Calculated properties

Compound & Symmetry & Case & Method & Remark & Result \\
\hline
4H-SiC & - & Zn$_{\mathrm{C}}$ center, 4H polytype, carbon h site, -1 charge state with 1 unpaired spin, defect density 1e20 cm⁻³, without electron-phonon scattering & PBEsol (partly with r2SCAN force constants) + T-matrix and Boltzmann transport & the same calculation in r2SCAN missed its lab check on dopants that give free carriers; the defect's scattering is probably a little low; leaves out scattering by the defect's spin or reorientation; rough, as its electronic state depends on the k-points; sensitive to a small gap between the defect's levels & mean phonon-defect scattering rate (2 THz) 4.9 ns⁻¹; mean phonon-defect scattering rate (3 THz) 100 ns⁻¹; mean phonon-defect scattering rate (4 THz) 450 ns⁻¹; mean phonon-defect scattering rate (6 THz) 210 ns⁻¹; mean phonon-defect scattering rate (8 THz) 200 ns⁻¹; mean phonon-defect scattering rate (12 THz) 160 ns⁻¹ \\
β-Ga2O3 & C2/m & La on Ga's site, octahedral Ga site, neutral, 1e20 defects/cm³ & HSE06 (partly with r2SCAN force constants) + T-matrix and Boltzmann transport & the same calculation in r2SCAN missed its lab check; the longest shear waves are probably too slow & mean phonon-defect scattering rate (1 THz) 1.8 ns⁻¹ \\
cubic diamond (C) & - & Al$_{\mathrm{i}}$ center, defect charge +2, spin moment 1 μ$_{B}$, 1×10²⁰ defects per cm³, phonon-electron scattering not included & HSE06 (partly with r2SCAN force constants) + T-matrix and Boltzmann transport & the same calculation in r2SCAN missed its lab check on dopants that give free carriers; leaves out scattering by the defect's spin or reorientation; from a small supercell, whose images affect the defect strongly & mean phonon-defect scattering rate (4 THz) 0.79 ns⁻¹; mean phonon-defect scattering rate (6 THz) 5.5 ns⁻¹; mean phonon-defect scattering rate (8 THz) 39 ns⁻¹; mean phonon-defect scattering rate (12 THz) 250 ns⁻¹; mean phonon-defect scattering rate (16 THz) 180 ns⁻¹; mean phonon-defect scattering rate (24 THz) 190 ns⁻¹ \\
corundum (Al$_{2}$O$_{3}$) & - & Ir$_{\mathrm{Al}}$ center, charge state 0, 1×10²⁰ defects per cm³ & HSE06 (partly with r2SCAN force constants) + T-matrix and Boltzmann transport & the same calculation in r2SCAN missed its lab check & mean phonon-defect scattering rate (2 THz) 4.1 ns⁻¹; mean phonon-defect scattering rate (3 THz) 34 ns⁻¹; mean phonon-defect scattering rate (4 THz) 220 ns⁻¹; mean phonon-defect scattering rate (6 THz) 200 ns⁻¹; mean phonon-defect scattering rate (8 THz) 120 ns⁻¹; mean phonon-defect scattering rate (12 THz) 110 ns⁻¹ \\
MgO & Fm-3m & Br on O's site, charge +1, no free-carrier scattering, 1e20 defects/cm³ & PBEsol (partly with r2SCAN force constants) + T-matrix and Boltzmann transport & the same calculation in r2SCAN missed its lab check on dopants that give free carriers; the defect's scattering is probably a little low & mean phonon-defect scattering rate (2 THz) 0.79 ns⁻¹; mean phonon-defect scattering rate (3 THz) 4.8 ns⁻¹; mean phonon-defect scattering rate (4 THz) 30 ns⁻¹; mean phonon-defect scattering rate (6 THz) 100 ns⁻¹; mean phonon-defect scattering rate (8 THz) 170 ns⁻¹; mean phonon-defect scattering rate (12 THz) 240 ns⁻¹ \\
wurtzite ZnO & P63mc & P on Zn's site, charge +3, no free-carrier scattering, 1e20 defects/cm³ & HSE06 (partly with r2SCAN force constants) + T-matrix and Boltzmann transport & the same calculation in r2SCAN missed its lab check on dopants that give free carriers; the defect's scattering is probably a little low & mean phonon-defect scattering rate (1.5 THz) 16 ns⁻¹; mean phonon-defect scattering rate (2 THz) 190 ns⁻¹; mean phonon-defect scattering rate (3 THz) 130 ns⁻¹; mean phonon-defect scattering rate (4 THz) 140 ns⁻¹ \\
zinc-blende GeSi & - & Mg$_{\mathrm{Ge}}$ center, modeled as ordered, q = -2 defects at 1E20/cm³, no phonon scattering by electrons or holes & HSE06 (partly with r2SCAN force constants) + T-matrix and Boltzmann transport & the same calculation in r2SCAN missed its lab check on dopants that give free carriers; the change in the bonds probably reaches beyond the atoms calculated; the real, disordered material conducts heat much less well & mean phonon-defect scattering rate (0.5 THz) 0.031 ns⁻¹; mean phonon-defect scattering rate (1 THz) 0.51 ns⁻¹; mean phonon-defect scattering rate (1.5 THz) 3.0 ns⁻¹; mean phonon-defect scattering rate (2 THz) 15 ns⁻¹; mean phonon-defect scattering rate (3 THz) 110 ns⁻¹; mean phonon-defect scattering rate (4 THz) 59 ns⁻¹ \\
wurtzite AlN & P63mc & Zr on Al's site, charge +1, no free-carrier scattering, 1e20 defects/cm³ & PBEsol (partly with r2SCAN force constants) + T-matrix and Boltzmann transport & the same calculation in r2SCAN missed its lab check on dopants that give free carriers; the defect's scattering is probably a little low & mean phonon-defect scattering rate (2 THz) 2.1 ns⁻¹; mean phonon-defect scattering rate (3 THz) 29 ns⁻¹; mean phonon-defect scattering rate (4 THz) 250 ns⁻¹; mean phonon-defect scattering rate (6 THz) 120 ns⁻¹; mean phonon-defect scattering rate (8 THz) 84 ns⁻¹; mean phonon-defect scattering rate (12 THz) 57 ns⁻¹ \\
zinc-blende GaP & - & H$_{\mathrm{i}}$ center, charge +1, defect conc. 1E20 cm-3, w/o free-carrier scattering & HSE06 (partly with r2SCAN force constants) + T-matrix and Boltzmann transport & the same calculation in r2SCAN missed its lab check on dopants that give free carriers; the defect's scattering is probably a little low; rough, as an atom is too loosely held to be harmonic & mean phonon-defect scattering rate (0.5 THz) 0.056 ns⁻¹; mean phonon-defect scattering rate (1 THz) 1.4 ns⁻¹; mean phonon-defect scattering rate (1.5 THz) 19 ns⁻¹; mean phonon-defect scattering rate (2 THz) 160 ns⁻¹; mean phonon-defect scattering rate (3 THz) 48 ns⁻¹ \\
wurtzite GaN & - & Hf$_{\mathrm{Ga}}$ center, charge +1, defect conc. 1E20 cm-3, w/o free-carrier scattering & HSE06 (partly with r2SCAN force constants) + T-matrix and Boltzmann transport & the same calculation in r2SCAN missed its lab check on dopants that give free carriers; the defect's scattering is probably a little low; from a small supercell, whose images affect the defect strongly & mean phonon-defect scattering rate (1 THz) 0.20 ns⁻¹; mean phonon-defect scattering rate (1.5 THz) 1.2 ns⁻¹; mean phonon-defect scattering rate (2 THz) 5.9 ns⁻¹; mean phonon-defect scattering rate (3 THz) 120 ns⁻¹; mean phonon-defect scattering rate (4 THz) 88 ns⁻¹; mean phonon-defect scattering rate (6 THz) 35 ns⁻¹ \\